## chalcopyrite AgGaS2 (space group I-42d)
r²SCAN+rVV10 results
magnetic moment: 0.00 μB/atom

## B2O3 (space group Pbcn)
DFT-r2SCAN results
magnetic moment: 0.00 μB/atom

## triclinic Sn3Ni27Li10O40 (space group No. 1)
r²SCAN+U results
remark: the magnetic order is undecided
magnetic moment: 0.05 μB/atom

## monoclinic VAgTl2S4 (space group No. 15)
r²SCAN+rVV10 results
mass density: 5.74 g/cm3
formation energy with respect to competing phases: -18 meV per atom
cohesive energy: 3.79 eV atom⁻¹

## cubic PtCr3 (space group No. 223)
DFT-PBE results
mass density: 10.95 g/cm3
formation energy with respect to competing phases: 98 meV per atom
cohesive energy: 4.54 eV atom⁻¹
N(EF): 0.65 per eV per atom

## monoclinic NaBC2O6 (space group No. 5)
DFT-HSE06 results
calculated E_gap: 7.68 eV

## trigonal FeMgLiF6 (space group No. 149)
r²SCAN+U results
magnetic moment: 0.00 μB/atom

## MnCo2Ge2 (space group P-3m1)
DFT-r2SCAN results
volume per atom: 13.4 A^3/atom